DFT results

Q: What does HSE06-D3(BJ)//r²SCAN+rVV10 give for the reaction O-Co(acac)2* + H2O → O-Co(OH)(acac)* + Hacac (co-reactant's ligand exchange; following O-H* + Co(acac)3 → O-Co(acac)2* + Hacac; the grafted Co is bonded to one O and one OH of the surface) on silanol-terminated SiO2(101) in the α-cristobalite structure, αOH = 4.9 OH/nm² (single silanols only) (slab model with a 1.63 nm² lateral cell) (remark: not checked against measurements; a structure isn't fully relaxed)?
A: The E_ads before reaction (negative = bound) is -0.85 eV, the reaction energy with both reactants and products at infinite separation is 1.39 eV, the ΔE_rxn from the separated reactants to the separated products, at the most favourable site found is 1.17 eV, the reaction energy from separated reactants to adsorbed products, before desorption is 0.15 eV and the E_des of the gaseous product is 1.24 eV.